Computed values

InScSi₂O₇ (space group C2) by PW91 → calculated band gap 3.49 eV
TiO2 (space group P3121) by DFT (r2SCAN) → calculated band gap 3.93 eV [measured: TiO2 (phase not stated): band gap = 3.0 eV (bulk)]